According to r2SCAN, YScHg (No. 11) has a bandgap calculated with spin–orbit coupling (SOC) of 0.00 eV.
Measurements on LaNb3O9 (perovskite) find a band gap of 3.22 eV. At the HSE06 level, LaNb3O9 (No. 5) shows a bandgap calculated with spin–orbit coupling (SOC) of 3.53 eV.